First-principles data

GaBPSb (space group R3m) by HSE06@PBE -> calculated minimum direct energy gap 1.748 eV
Cu4CdO5 (space group Cm) by PET-OMat-S (machine-learned potential) -> mean atomic volume 12.3 A^3/atom
PdAg4Cd2In (space group R-3m) by GGA-PBE -> unit-cell edge length a 4.724 Å, lattice parameter c 23.48 Å, density 9.634 g/cm3, average nearest-neighbour interatomic distance 2.851 Å, shortest Ag nearest-neighbour distance 2.807 Å, maximum first-shell bond length around silver 3.413 Å
CuCo6 (space group R-3m), under biaxial strain of +2% in the (0001) plane by WC -> total magnetic moment per atom 1.38 Bohr magnetons per atom
L10 PtPd (space group P4/mmm), +1.5% biaxial strain in the (001) plane by EAM (force field) -> mean atomic volume 14.9 A^3/atom
SnMo2WTe8, 2D sheet, uniaxial strain of +0.75% in the sheet plane, transverse to the shortest primitive vector by rev-vdW-DF2 -> density of electronic states g(E) within roughly 0.2 eV on either side of the Fermi level 0.466 states/eV per atom
RbLuAsI (space group R3m), at 1 GPa by GGA-PBE -> calculated minimum direct energy gap 2.006 eV
MnFeSSe (space group R3m), under biaxial strain of +2.4% in the (10-10) plane by GGA-PBE -> total magnetic moment per atom 1.25 Bohr magnetons per atom
Al4NiPtRu2 (space group R-3m) by revTPSS -> density of electronic states g(E) within roughly 0.2 eV on either side of the Fermi level 0.365 states/eV per atom
Hf2NbTi2C5 (space group R3m), +0.75% biaxial strain in the (0001) plane by GGA-PBE -> density of electronic states g(E) within roughly 0.2 eV on either side of the Fermi level 0.233 states/eV per atom, strain energy per atom 2.111 meV/atom, mean in-plane normal stress in the tension-positive convention 4.038 GPa
ordered Sn0.125Si0.875C (space group P3m1), under uniaxial strain of -1.5% in the [11-20] direction by GGA-PBE -> unit-cell edge length a 3.153 Å, lattice parameter c 20.76 Å, density 3.858 g/cm3, average nearest-neighbour interatomic distance 1.902 Å, shortest Sn nearest-neighbour distance 2.050 Å, maximum first-shell bond length around tin 2.211 Å
2H-Ag by r²SCAN (remark: without LO-TO splitting) -> highest Γ-point phonon frequency 167 cm-1